First-principles data

PBEsol predicts that the (112̄0) facet of hexagonal HfMoN₂ in P6̄m2 (7.3 Å thick film) has an E_vac − EF of 4.1 eV. HSE12 predicts that the (100) facet of orthorhombic CaAuIn in Pnma (10.9 Å thick film) has an E_vac − EF of 2.8 eV. r²SCAN predicts that the (100) surface of Mg2Ir2Al in Immm (5.8 Å film) has an E_vac − EF of 4.6 eV. SCAN+rVV10 gives the (010) facet of orthorhombic YbPtGe in Pnma (8.7 Å thick film) an E_vac − EF of 4.0 eV.